According to HSE, Gd$_{2}$B$_{3}$C$_{2}$ [Cmmm, #65] (uniaxial strain ∥ [001]: +1.5%) has a density of states within about 0.2 eV of the Fermi level of 0.213 states/eV per atom, a spin polarisation near the Fermi level of 12.80 % and a largest spin moment on one atom of 7.066 μB.
At the DFT-LDA level, VInO$_{3}$ [P6$_{3}$/mmc, #194] (same cell size and shape as VGaO$_{3}$) shows a calculated band gap of 0.0 eV.